ScRhPd2 (P4/mmm); r2SCAN+rVV10; mean density of states in a window of roughly ±0.2 eV centred on E_F: 0.965 states/eV per atom; average v_F: 3.494 10⁵ m/s